DFT results

Q: What does HSE06+SOC give for the In0.75Al0.25As0.1875P0.8125/In0.375Ga0.625As heterojunction, pseudomorphic on InP(001)?
A: The conduction band lineup (second layer measured from the first layer) is -0.528 eV, the valence band lineup (first layer measured from the second layer) is -0.474 eV, the theoretical band gap Eg of the first layer is 1.605 eV and the theoretical band gap Eg of the second layer is 0.602 eV.

Q: What does HSE06+SOC give for the Al0.125Ga0.875As/AlAs0.875Sb0.125 heterojunction, pseudomorphic on GaAs(001)?
A: The conduction band lineup (second layer measured from the first layer) is -0.030 eV, the valence band lineup (first layer measured from the second layer) is 0.215 eV, the theoretical band gap Eg of the first layer is 1.439 eV and the theoretical band gap Eg of the second layer is 1.624 eV.